Simulation summary

With r2SCAN with spin–orbit coupling, we obtain for Cs3SbF8 (P63mc) a SOC-induced valence-band spin splitting of 0.00 meV and a spin splitting of the conduction band of 0.00 meV.
With r2SCAN+U, we obtain for Rb2KMnF6 (I4/m, no. 87) a nearest-neighbour bond length d(Mn–F) of 1.87 Å, a nearest-neighbour bond length d(K–F) of 2.54 Å and a nearest-neighbour bond length d(Rb–F) of 2.90 Å.